How well do first-principles methods describe Cu2CdGeTe4 (I-42m)?

Density. Calculations give 6.24 g/cm³ with HSE06+D3, 6.14 g/cm³ with HSEsol, 5.91 g/cm³ with HSE06, 5.958 g/cm³ with r2SCAN, 6.06 g/cm³ with r2SCAN+rVV10 and 6.11 g/cm³ with PBEsol. In the lab it is 6.05 g/cm³ (tetragonal) and 6.12 g/cm³ (stannite, 300 K, X-ray).

Lattice constant a. Calculations give 6.141 Å with PBEsol, 6.183 Å with r2SCAN and 6.201 Å with HSE06. In the lab it is 6.127 Å (tetragonal, X-ray diffraction).

Lattice constant c. Calculations give 11.89 Å with PBEsol, 12 Å with r2SCAN and 12.02 Å with HSE06. Measurements give 11.906 Å (tetragonal, XRD) and 11.919 Å (tetragonal, X-ray diffraction).